Computed values

According to detailed balance with unit sticking on RPBE//rev-vdW-DF2, CO adsorbed on C49 TiSi₂(021) with Si termination (a < c < b setting) (remark: the same calculation in rev-vdW-DF2 missed its lab check on binding energies) has a common logarithm of the desorption rate coefficient k_des in s⁻¹ at 200 °C of 9.1, a common logarithm of the desorption rate coefficient k_des in s⁻¹ at 300 °C of 10.2 and a common logarithm of the desorption rate coefficient k_des in s⁻¹ at 400 °C of 11.0.

At the HSE06-D3(BJ)//r²SCAN+rVV10 level, hexafluoroacetylacetone (enol) adsorbed on amorphous Al₂O₃ with 7.2 OH per 100 Å² of surface (surface cell area 1.11 nm²) (remark: not checked against measurements; one patch of a glass that a learned potential made; the slab has a lower form) shows a molecular ΔE_ads (negative for binding) of -1.20 eV.

According to HSE06 on r²SCAN geometries, a Ga atom (bonded to 5 O at 1.86 to 2.07 Å) in In-Ga-Zn oxide (amorphous, 1:3:2 metal atomic ratio) (melt-quench model no. 5, without defects) (remark: such values missed their lab check; a learned potential made the glass) has a quadrupole interaction constant C_Q of the ⁷¹Ga nucleus of 13.0 MHz.

According to optB88-vdW//r²SCAN+rVV10, the reaction [C4H9S]* + SiH2I2 → I* + [C4H9S]SiH2I* at a full inhibitor layer of butanethiol (bound by BuSH → C4H9S* + ½ H2; 5.6 per nm²), less one molecule per cell, on clean TiN(100) surface (surface cell area 1.78 nm²) (remark: not checked against measurements; other bonds change too; the reference layer relaxed to a lower form) has an E_TS − E(separated reactants) of 0.81 eV, an energy barrier with respect to the adsorbed state of 1.36 eV and a reaction energy before product desorption, relative to the separated reactants of 0.16 eV.

At the HSE06 on r²SCAN geometries level, an O atom (bonded to 2 Ga and 1 Zn at 1.83 to 1.94 Å) in amorphous In-Ga-Zn oxide (In:Ga:Zn = 2:2:1) (defect-free, quenched sample 2) (remark: such values missed their lab check; a learned potential made the glass) shows a ¹⁷O quadrupole coupling constant (C_Q) of 5.23 MHz.

At the HSE level, substitutional tin on the silicon site adjacent to substitutional magnesium on the silicon site in α-quartz silica (space group P3₂21) (total magnetization (μB): 2 for q = +2, 1 for q = +1, metastable minimum for q = +1) (remark: it has rearranged away from the named sites; the same atoms are lower as another defect; such values missed their lab check) shows an effective mode energy in charge state +2, one-dimensional +2/+1 configuration coordinate of 33 meV, a Franck–Condon energy E_FC in final charge state +1, from the ground-state geometry of initial charge state +2 of 1.38 eV, a S_HR in charge state +1, from the geometry of charge state +2 of 30, an effective mode energy in charge state +1, one-dimensional +2/+1 configuration coordinate of 38 meV and an emission bandwidth at 0 K for electron capture by a center of charge +2 of 0.60 eV.

At the ωB97M-V/SMD//B3LYP-D4 with 12 explicit outer waters level, [Pt(OH)₃(H₂O)]− in water (singlet with a square-planar ligand arrangement) shows a mean total outer-water charge ⟨Q_IAO⟩ of -0.36 e.

At the r²SCAN level, an In atom (bonded to 5 O; to 6 O without the defect; 2.59 Å from the defect) at an O vacancy holding one H (charge -1; as H on metal; the missing O was bonded to 2 In and 2 Zn; nearest metals Zn at 1.9 Å, In at 1.9 Å, Zn at 2.3 Å, In at 2.6 Å and Zn at 3.7 Å) in In-Ga-Zn oxide (amorphous, 2:1:3 metal atomic ratio) (remark: such values missed their lab check, which had only other elements; a learned potential made the glass; it may ionize in a larger cell; metals trap two of the electrons, and in HSE06 such forms are almost never as stable as charge +1) shows an indium-115 quadrupolar coupling C_Q of -206 MHz and an electric field gradient asymmetry parameter of 0.07.

At the HSE level, tantalum at an interstitial site in beta-silicon nitride (space group P6₃/m) (charge 0, spin 1/2, about S6 symmetry, nucleus: N with 3 Si at 1.72 to 1.74 Å, 3.34 Å from the atom with the most spin, mean of 6 alike) shows a site-projected net spin of p character (PAW sphere) of 0.005 electrons.

According to r²SCAN, Ru at the Σ5 (001) twist grain boundary in fcc Cu (optimal segregation site, A = 0.64 nm² per solute atom) has a minimum Ru-Cu distance from the solute of 2.62 angstrom, a Bader charge of the Ru solute of -0.13 e, a Hirshfeld-partitioned magnetic moment of solute Ru of 1.02 μ_B and an atomic volume of the Ru solute (Voronoi) of 13.3 Å3.

At the GGA-PBEsol level, the (21-30)-oriented 180° domain wall in BeO with the wurtzite structure (IDB*-type boundary kinked every 2½ cells, advancing by displacement of its kinks, biaxially strained by -2% in the plane normal to the polar axis) (remark: not checked against measurements) shows a domain-wall energy of 276.1 mJ/m², an energy barrier for domain-wall motion by one step, per unit area of 211.4 mJ/m² and a polarization difference across the domain wall of 260.5 μC cm⁻².

According to HSE06 on r²SCAN geometries, an O atom (bonded to 1 In, 1 Ga and 1 Zn; 2.75 Å from the defect) at interstitial H (charge +1; as a hydroxyl; nearest metals In at 2.7 Å, In at 2.8 Å, In at 2.9 Å, In at 2.9 Å and In at 3.0 Å) in amorphous In-Ga-Zn oxide (In:Ga:Zn = 2:3:1) (remark: such values missed their lab check; a learned potential made the glass) has a ¹⁷O quadrupole coupling constant (C_Q) of 5.50 MHz.

According to RPBE, Co substituting for Si at the asymmetric 61.9° grain boundary (1 -5 5)/(-7 -1 1) (Σ17) in fluorite CoSi2 (lowest-energy configuration found, 1.98 antisites/nm²) (remark: not checked against measurements; may depend on the cell's size) has a mean segregation energy E_seg per antisite atom referenced to a substitutional site in bulk CoSi₂ (negative = favorable) of -1.57 eV.

According to transition-state theory on rev-vdW-DF2//r²SCAN+rVV10, tetrakis(dimethylamido)titanium adsorbed on a full inhibitor layer of (dimethylamino)trimethylsilane (bound by SiMe3(NMe2) → SiC5H14N* + ½ H2; 1.9 per nm²), less one molecule per cell, on clean Ru(0001) surface (in-plane cell area 1.57 nm², pressure of the gas 10 Pa) (remark: not checked against measurements; with estimated vibrations) has a log10 of the equilibrium fractional coverage by the intact molecule at 250 °C, ignoring reactions of -6.1.

According to r²SCAN+rVV10, Ga-doped wurtzite Al₀.₇₅Sc₀.₂₅N with Ga on 16.7% of cation sites (cell and ions relaxed to zero stress, single Al₂₈Sc₁₂Ga₈N₄₈ SQS cell) has a clamped static relative permittivity perpendicular to the c axis of 9.34 and an ε_∥(0) for E ∥ c at fixed strain of 11.99.

According to HSE06 on r²SCAN geometries, an O atom (bonded to 1 In and 2 Ga at 1.83 to 2.17 Å) in amorphous InGaZnO4 of low density (5.24 g/cm³) (defect-free, quenched sample 7) (remark: such values missed their lab check; a learned potential made the glass; the sign means little, as η is near 1) has a ¹⁷O quadrupole coupling constant (C_Q) of 5.13 MHz.

At the transition-state theory on r²SCAN+rVV10 (no better than guessing on published processes) level, the initial uptake of tetrakis(tert-butoxo)hafnium after the inhibitor acetylacetone (enol) (100 Pa; a layer with a one-molecule gap in each cell wherever it stays) on bare Ru(0001) as against amorphous HfO₂ with 6.7 × 10¹⁴ OH/cm² (partial pressure of the precursor: 10 Pa) (remark: this method missed its lab check on sticking probabilities; first steps on ideal surfaces, not a film's selectivity; one patch of a glass that a learned potential made; the limits are for a further step that takes 1 s or no time; this approach missed its lab check on selectivity; uptake on HfO2 is rough; uptake on Ru(0001) may be too high) shows a minimum log10 ratio of the uptake rate on Ru(0001) to that on HfO₂ at 150 °C of 21.3 and an upper limit of the log10 uptake-rate ratio Ru(0001)/HfO₂ at 150 °C of 22.5.

At the r²SCAN level, an isolated 0.62 nm thick (100) slab of gold (space group Fm-3m) (3-monolayer film, J ∥ [011], 300 K) (remark: not checked against measurements) shows a conductance per unit width in the ballistic limit of 7.68 G₀/nm, a ballistic conductance per unit area of 0.961 ×10¹⁵ S/m², a ballistic conductance per unit area relative to bulk of 1.06 and an electrical conductivity normalized to the bulk value for the same constant relaxation time of 1.10.

According to HISS, amorphous Sn_1Zn_2O_x (remark: a learned potential made the glass; not checked against measurements; larger cells give narrower gaps) has a calculated E_g including tail states of 3.30 eV.

At the rev-vdW-DF2 level, the reaction O2* → 2 O* on Rh(111) (remark: this method missed its lab check) shows a forward activation barrier from the adsorbed reactant of 0.09 eV and an E_TS − E(gas-phase reactant) of -1.61 eV.

According to G0W0@PBEsol on r²SCAN+rVV10 geometries, rutile-structured TiO₂ ((100) film strained 50% of the way to the lattice of RhO2, space group Pnn2) (remark: not checked against measurements) has a calculated E_gap of 3.6 eV.

According to DD-PBE0 on HSE06 geometries, a missing zirconium atom adjacent to a missing oxygen atom in baddeleyite (zirconium dioxide) (charge -3, spin 1/2, on the O site with 3 Zr at a mean 2.09 Å, about C1 symmetry, nucleus: Zr with 6 O at 2.04 to 2.26 Å, with the most spin) (remark: not checked against measurements) has a ⁹¹Zr quadrupole coupling constant C_Q of -48.9 MHz.

At the RPBE level, H₂Se adsorbed at the bare (110) facet of NiAl (undissociated, 1.08 molecules/nm²) (remark: the same calculation in r2SCAN+rVV10 missed its lab check; at best metastable, as a reacted form is lower in r2SCAN+rVV10) shows an adsorption energy (negative if bound) of -0.02 eV.

At the r²SCAN + T-matrix and Boltzmann transport level, substitutional arsenic on the boron site in zinc-blende boron nitride (neutral, defect concentration 1 × 10²⁰ cm⁻³) (remark: this method missed its lab check) shows an average inverse relaxation time for phonon-defect scattering at 3 THz (mass term only) of 0.75 ns⁻¹, an average inverse relaxation time for phonon-defect scattering at 4 THz (mass term only) of 3.1 ns⁻¹, an average inverse relaxation time for phonon-defect scattering at 6 THz (mass term only) of 41 ns⁻¹, an average inverse relaxation time for phonon-defect scattering at 8 THz (mass term only) of 500 ns⁻¹, an average inverse relaxation time for phonon-defect scattering at 12 THz (mass term only) of 100 ns⁻¹ and an average inverse relaxation time for phonon-defect scattering at 16 THz (mass term only) of 63 ns⁻¹.